r²SCAN run on amorphous InGaZnO4 of low density (5.24 g/cm³), O atom (bonded to 1 Ga and 2 Zn at 1.79 to 1.96 Å), defect-free, quenched sample 1 (remark: such values missed their lab check; a learned potential made the glass; the sign means little, as η is near 1) finished: ¹⁷O quadrupolar coupling constant C_Q = 4.73 MHz, quadrupolar asymmetry parameter η_Q = 0.99